Simulation summary

* monoclinic AsBa$_4$I$_2$Sb (space group P2/m): r2SCAN+rVV10 mean atomic volume 43.3 Å³ per atom